First-principles data

## amorphous InGaZnO4 cooled from the melt at 270 K/ps, O atom (bonded to 2 In, 1 Ga and 1 Zn; 2.97 Å from the defect) at an O vacancy holding one H (charge +1; as H on metal; the missing O was bonded to 2 In and 2 Zn; nearest metals Zn at 2.0 Å, Zn at 2.0 Å, In at 2.1 Å, Zn at 3.2 Å and Ga at 3.3 Å)
r²SCAN results
remark: not checked against measurements; a learned potential made the glass; includes a lasting rearrangement of the glass; without the cell's charged background, about 0.2 eV higher per unit of positive charge; with the core hole its sign may differ
initial-state chemical shift of the O 1s binding energy from its mean in the defect-free film: 0.64 eV
initial-state O 1s core-level binding energy shift relative to the same atom in the defect-free structure: 0.01 eV